Simulation summary

At the harmonic transition-state theory on rev-vdW-DF2 level, dissociation of adsorbed cyclo[C(CH2CH3)CH2CH2CH2CH2CH] into cyclo[C(CH2CH3)CH2CH2CH2CHCH]* and H* on Mo(111) (remark: this method missed its lab check on barriers) shows a log10 of the forward rate constant in s⁻¹ at 200 °C of 12.2, a log10 of the forward rate constant in s⁻¹ at 300 °C of 12.3, a log10 of the forward rate constant in s⁻¹ at 400 °C of 12.4, a log10 of the reverse rate constant in s⁻¹ at 300 °C, per site at unit coverages of 6.8 and a log₁₀ of the surface reaction probability per collision from the gas phase at 300 °C of 0.0.
According to harmonic transition-state theory on RPBE//rev-vdW-DF2, the dissociation of adsorbed CH3C(O)CHCCHC into adsorbed CH2C(O)CHCCHC and H on Ru(0001) has a log10 of the forward rate constant in s⁻¹ at 200 °C of 7.1, a log10 of the forward rate constant in s⁻¹ at 300 °C of 8.0, a log10 of the forward rate constant in s⁻¹ at 400 °C of 8.6 and a log10 of the reverse rate constant in s⁻¹ at 300 °C, per site at unit coverages of 6.9.